Relaxed structures from a DFT study of these cases:
- Pd in place of one Ni atom in the top plane of the ferromagnetic Ni(100) surface
- Pd in place of one Ni atom 1.7 Å below the ferromagnetic Ni(100) surface
- Pd in place of one Ni atom 3.4 Å below the ferromagnetic Ni(100) surface
- Pd in place of one Ni atom 5.2 Å below the ferromagnetic Ni(100) surface

They can include metastable forms, forms that only their symmetry keeps from distorting, and reference structures, such as a clean host or a free molecule. Many lattices were held, and may come from another functional. Learned potentials proposed many of the starting structures, and made any amorphous part.

A slab (62 Ni and 1 Pd atoms, net moment 38.6 μB), relaxed in rev-vdW-DF2 with the first 18 atoms held:
63
Lattice="7.4071 0 0 0 7.4071 0 0 0 24" pbc="T T F"
Ni 0 0 5.5
Ni 2.469 0 5.5
Ni 4.938 0 5.5
Ni 0 2.469 5.5
Ni 2.469 2.469 5.5
Ni 4.938 2.469 5.5
Ni 0 4.938 5.5
Ni 2.469 4.938 5.5
Ni 4.938 4.938 5.5
Ni 1.234 1.234 7.246
Ni 3.704 1.234 7.246
Ni 6.173 1.234 7.246
Ni 1.234 3.704 7.246
Ni 3.704 3.704 7.246
Ni 6.173 3.704 7.246
Ni 1.234 6.173 7.246
Ni 3.704 6.173 7.246
Ni 6.173 6.173 7.246
Ni 0 0 8.998
Ni 2.469 0 8.998
Ni 4.938 0 8.998
Ni 0 2.469 8.999
Ni 2.469 2.469 8.999
Ni 4.938 2.469 8.998
Ni 0 4.938 8.999
Ni 2.469 4.938 8.999
Ni 4.938 4.938 8.998
Ni 1.235 1.234 10.748
Ni 3.704 1.234 10.747
Ni 6.172 1.234 10.747
Ni 3.704 3.704 10.748
Ni 6.172 3.704 10.748
Ni 1.235 6.173 10.748
Ni 3.704 6.173 10.747
Ni 6.172 6.173 10.747
Ni 1.235 3.704 10.753
Ni 2.471 0 12.498
Ni 4.938 0 12.5
Ni 7.405 0 12.498
Ni 2.472 2.466 12.496
Ni 4.938 2.467 12.497
Ni 7.404 2.466 12.496
Ni 2.472 4.941 12.496
Ni 4.938 4.94 12.497
Ni 7.404 4.941 12.496
Ni 1.235 1.24 14.245
Ni 3.698 3.704 14.245
Ni 6.178 3.704 14.245
Ni 1.235 6.167 14.245
Ni 3.704 1.234 14.261
Ni 6.172 1.234 14.262
Ni 1.235 3.704 14.253
Ni 3.705 6.173 14.261
Ni 6.172 6.173 14.262
Ni 0 2.469 15.947
Ni 2.47 2.469 15.947
Ni 0 4.938 15.947
Ni 2.47 4.938 15.947
Ni 0.053 0 15.951
Ni 2.417 0 15.951
Ni 4.938 2.522 15.951
Ni 4.938 4.886 15.951
Pd 4.939 0 16.191

A slab (62 Ni and 1 Pd atoms, net moment 38.7 μB), relaxed in rev-vdW-DF2 with the first 18 atoms held:
63
Lattice="7.4071 0 0 0 7.4071 0 0 0 24" pbc="T T F"
Ni 0 0 5.5
Ni 2.469 0 5.5
Ni 4.938 0 5.5
Ni 0 2.469 5.5
Ni 2.469 2.469 5.5
Ni 4.938 2.469 5.5
Ni 0 4.938 5.5
Ni 2.469 4.938 5.5
Ni 4.938 4.938 5.5
Ni 1.234 1.234 7.246
Ni 3.704 1.234 7.246
Ni 6.173 1.234 7.246
Ni 1.234 3.704 7.246
Ni 3.704 3.704 7.246
Ni 6.173 3.704 7.246
Ni 1.234 6.173 7.246
Ni 3.704 6.173 7.246
Ni 6.173 6.173 7.246
Ni 0 0 9
Ni 2.469 0 8.998
Ni 4.938 0 9
Ni 0 2.469 8.998
Ni 2.469 2.469 8.994
Ni 4.938 2.469 8.998
Ni 0 4.938 9
Ni 2.469 4.938 8.998
Ni 4.938 4.938 9
Ni 1.238 1.238 10.746
Ni 3.699 1.238 10.746
Ni 6.172 1.237 10.747
Ni 1.238 3.699 10.746
Ni 3.699 3.699 10.746
Ni 6.172 3.7 10.747
Ni 1.237 6.172 10.747
Ni 3.7 6.172 10.747
Ni 6.172 6.172 10.752
Ni 0.018 0.018 12.479
Ni 2.469 0.001 12.504
Ni 4.92 0.018 12.48
Ni 0.001 2.468 12.504
Ni 2.469 2.469 12.51
Ni 4.936 2.469 12.504
Ni 0.018 4.919 12.48
Ni 2.469 4.936 12.504
Ni 4.92 4.919 12.479
Ni 1.234 1.233 14.272
Ni 3.704 1.233 14.272
Ni 6.172 1.268 14.284
Ni 1.234 3.704 14.272
Ni 3.704 3.704 14.272
Ni 6.172 3.669 14.284
Ni 1.268 6.172 14.284
Ni 3.669 6.172 14.284
Pd 6.172 6.172 14.308
Ni 0.045 0.044 16.035
Ni 2.469 0.008 15.983
Ni 4.893 0.044 16.034
Ni 0.008 2.468 15.983
Ni 2.468 2.468 15.971
Ni 4.93 2.468 15.983
Ni 0.044 4.892 16.034
Ni 2.468 4.929 15.983
Ni 4.892 4.892 16.034

A slab (62 Ni and 1 Pd atoms, net moment 38.7 μB), relaxed in rev-vdW-DF2 with the first 18 atoms held:
63
Lattice="7.4071 0 0 0 7.4071 0 0 0 24" pbc="T T F"
Ni 0 0 5.5
Ni 2.469 0 5.5
Ni 4.938 0 5.5
Ni 0 2.469 5.5
Ni 2.469 2.469 5.5
Ni 4.938 2.469 5.5
Ni 0 4.938 5.5
Ni 2.469 4.938 5.5
Ni 4.938 4.938 5.5
Ni 1.234 1.234 7.246
Ni 3.704 1.234 7.246
Ni 6.173 1.234 7.246
Ni 1.234 3.704 7.246
Ni 3.704 3.704 7.246
Ni 6.173 3.704 7.246
Ni 1.234 6.173 7.246
Ni 3.704 6.173 7.246
Ni 6.173 6.173 7.246
Ni 0 0 9.005
Ni 2.472 0 8.998
Ni 4.935 0 8.998
Ni 0 2.472 8.998
Ni 2.473 2.473 8.997
Ni 4.934 2.473 8.997
Ni 0 4.935 8.998
Ni 2.473 4.934 8.997
Ni 4.934 4.934 8.997
Ni 1.257 1.257 10.731
Ni 6.15 1.257 10.731
Ni 1.257 6.15 10.731
Ni 6.15 6.15 10.731
Ni 3.704 1.238 10.758
Ni 1.238 3.703 10.758
Ni 3.704 3.703 10.766
Ni 6.169 3.703 10.758
Ni 3.703 6.169 10.758
Pd 0 0 12.527
Ni 2.508 0 12.527
Ni 4.899 0 12.527
Ni 0 2.508 12.527
Ni 2.469 2.469 12.526
Ni 4.938 2.469 12.526
Ni 0 4.898 12.527
Ni 2.469 4.938 12.526
Ni 4.938 4.938 12.527
Ni 3.703 1.239 14.305
Ni 1.256 1.256 14.334
Ni 6.151 1.256 14.334
Ni 1.239 3.703 14.305
Ni 3.703 3.703 14.294
Ni 6.168 3.703 14.305
Ni 1.256 6.151 14.334
Ni 3.704 6.168 14.305
Ni 6.151 6.151 14.335
Ni 0 0 15.995
Ni 2.475 0 16.005
Ni 4.932 0 16.005
Ni 0 2.475 16.005
Ni 2.476 2.477 16.008
Ni 4.93 2.476 16.008
Ni 0 4.932 16.005
Ni 2.477 4.93 16.008
Ni 4.93 4.93 16.008

A slab (62 Ni and 1 Pd atoms, net moment 38.7 μB), relaxed in rev-vdW-DF2 with the first 18 atoms held:
63
Lattice="7.4071 0 0 0 7.4071 0 0 0 24" pbc="T T F"
Ni 0 0 5.5
Ni 2.469 0 5.5
Ni 4.938 0 5.5
Ni 0 2.469 5.5
Ni 2.469 2.469 5.5
Ni 4.938 2.469 5.5
Ni 0 4.938 5.5
Ni 2.469 4.938 5.5
Ni 4.938 4.938 5.5
Ni 1.234 1.234 7.246
Ni 3.704 1.234 7.246
Ni 6.173 1.234 7.246
Ni 1.234 3.704 7.246
Ni 3.704 3.704 7.246
Ni 6.173 3.704 7.246
Ni 1.234 6.173 7.246
Ni 3.704 6.173 7.246
Ni 6.173 6.173 7.246
Ni 2.49 0.021 8.982
Ni 4.938 0.003 9.008
Ni 7.386 0.021 8.982
Ni 2.472 2.469 9.008
Ni 4.938 2.469 9.015
Ni 7.404 2.469 9.008
Ni 2.49 4.917 8.982
Ni 4.938 4.935 9.008
Ni 7.386 4.917 8.982
Ni 3.704 1.235 10.776
Ni 6.172 1.235 10.776
Ni 1.234 1.274 10.778
Ni 1.234 3.665 10.778
Ni 3.704 3.703 10.777
Ni 6.172 3.703 10.776
Pd 1.234 6.173 10.781
Ni 3.742 6.173 10.778
Ni 6.133 6.173 10.778
Ni 4.938 0.005 12.547
Ni 2.473 2.469 12.547
Ni 4.938 2.469 12.538
Ni 7.402 2.469 12.547
Ni 4.938 4.934 12.547
Ni 2.493 0.024 12.574
Ni 7.383 0.024 12.574
Ni 2.493 4.914 12.574
Ni 7.383 4.914 12.574
Ni 1.234 1.24 14.314
Ni 3.709 1.241 14.319
Ni 6.166 1.241 14.319
Ni 1.234 3.699 14.314
Ni 3.709 3.698 14.319
Ni 6.166 3.698 14.319
Ni 1.234 6.173 14.302
Ni 3.708 6.173 14.314
Ni 6.168 6.173 14.314
Ni 4.938 0 16.008
Ni 0 2.469 16.008
Ni 2.468 2.469 16.007
Ni 4.938 2.469 16.02
Ni 0.001 4.94 15.999
Ni 2.467 4.94 15.998
Ni 4.938 4.939 16.007
Ni 0.001 7.406 16
Ni 2.467 7.406 15.999
